Computed values

Q: What does mTASK give for TiPt2Se4Te2 (P-3m1)?
A: The net moment is 0.02 μB per atom.